| formula | symmetry | system | method | remark | result |
|---|---|---|---|---|---|
| orthorhombic C₆H₁₈AlCl₃N₂ | Pnma, No. 62 | +1% uniaxial strain along [100] | r2SCAN+D4 | doubtful | hole effective mass (harmonic mean over directions) 3.136 m_0 |
| rhombohedral Na₂InBiI₆ | R3, No. 146 | - | GLLB-SC | - | hole effective mass (harmonic mean over directions) 0.506 m_0 |
| AlGeP | P3m1 | - | PBEsol | - | hole effective mass (harmonic mean over directions) 0.160 m_0; Voigt–Reuss–Hill shear modulus 46.90 GPa; VRH Young's modulus 117.6 GPa; C11 151.6 GPa; C12 48.80 GPa |
| rhombohedral ordered Mg₀.₂Cd₀.₈Te | R3m, No. 160 | - | TASK | - | hole effective mass (harmonic mean over directions) 0.342 m_0 |
| RbAu3S2 | C2/m | - | SCAN | - | hole effective mass (harmonic mean over directions) 1.491 m_0 |
| orthorhombic Ba₂Ga₂O₅ | Imma, No. 74 | - | PBEsol | doubtful | hole effective mass (harmonic mean over directions) 1.919 m_0 |
| monoclinic Si₂PN₃ | P2₁, No. 4 | - | PBEsol | - | hole effective mass (harmonic mean over directions) 0.756 m_0; optical transition energy (median) 5.890 eV |
| monoclinic Hf₂Pt₃SSe₉ | Cm, No. 8 | - | r2SCAN+D3(BJ) | - | hole effective mass (harmonic mean over directions) 0.856 m_0 |